| formula | space group | case | method | remark | computed E_gap [eV] | observed |
|---|---|---|---|---|---|---|
| YSc2In2N5 | Immm | +1.6% biaxial strain in the (001) plane | HSEsol | - | 1.86 | - |
| NaSbP2 | Fd-3m | - | LDA | - | 0.00 | - |
| W2Mo2S3Se5 | P3m1 | -3% biaxial strain in the (0001) plane, other dimensions held | HSE06@PBE | - | 1.03 | - |
| YSc2InN4 | I-4m2 | - | HSE06 | - | 1.83 | - |
| cubic PbTiO3 | - | - | B3LYP | - | 3.04 | - |
| CdAgPO4 | Cmcm | -1% biaxial strain in the (001) plane | HSE06@PBE | - | 2.79 | - |
| CuSn3O4 | P4mm | at 3 GPa | PBE+U | - | 0.00 | - |
| Ge3ZrO8 | Amm2 | - | HSE06@PBE | - | 3.49 | - |
| Ta2O5 | C2/m | +0.8% uniaxial strain along [010] | rev-vdW-DF2 | - | 3.19 | unstrained Ta2O5 (phase not stated): band gap = 4.0 eV |
| rhombohedral KAsF6 | R-3 | +3% uniaxial strain along [11-20] | HSE06@PBE | - | 7.27 | - |
| HfTaS2Te2 | - | sheet, +1% biaxial strain in its plane | LDA | - | 0.00 | - |
| Sn2GeSiO8 | I-4 | +1.6% biaxial strain in the (110) plane | PBEsol | - | 1.46 | - |
| ScAlN2 | P3m1 | - | GW (G0W0 from PBEsol) | - | 4.28 | - |
| Hf2ZrSiO8 | Cm | at 5 GPa | PBE | - | 3.50 | - |
| Zn2SSe | P3m1 | - | HSE03 | - | 2.33 | - |
| Re2Cr | P-3m1 | - | PBEsol | - | 0.00 | - |
| NaH | Fm-3m | - | GW (G0W0 from PBE) | - | 6.10 | - |
| In2GaAs3 | P3m1 | - | HSEsol | - | 0.25 | - |
| HfSnSe4 | R-3m | at 6 GPa | PBEsol | - | 0.00 | - |
| Sn2Pt2S7Se | Cm | -1.5% uniaxial strain along [100] | r2SCAN+rVV10 | - | 1.13 | - |
| HgCdSe2 | P63mc | on the lattice of HgZnSe2 | HSE06 | - | 0.81 | - |
| WZrSSe3 | P3m1 | on the lattice of WMoSSe3 | GFN1-xTB (tight binding) | doubtful: so small a gap may close between the k-points | 0.09 | - |
| Ta2CN | P3m1 | -3% biaxial strain in the (0001) plane, other dimensions held | optB86b-vdW | - | 0.00 | - |
| KCuH2O2 | C2 | - | HSE06 | - | 4.12 | - |